First-principles data

1. Cu6 In2 Mg1 Sc3 (Immm): DFT (r2SCAN) mean bond length at the In site for 8-fold coordination 2.784 Å
2. Cu6 In1 Mg2 Sc3 (Immm): DFT (r2SCAN) mean bond length at the In site for 8-fold coordination 2.810 Å
3. In5 La2 Rh4 Zn1 (Cmmm): DFT (r2SCAN) mean bond length at the In site for 8-fold coordination 2.833 Å
4. Ca2 In1 Mg3 Zn4 (C222): DFT (r2SCAN) mean bond length at the In site for 8-fold coordination 2.918 Å
5. In1 Ir3 Mg2 Ru3 Sn3 (Imm2): DFT (r2SCAN) mean bond length at the In site for 8-fold coordination 2.734 Å
6. Al1 In2 Ir3 Ru3 Zr3 (Imm2): DFT (r2SCAN) mean bond length at the In site for 8-fold coordination 2.805 Å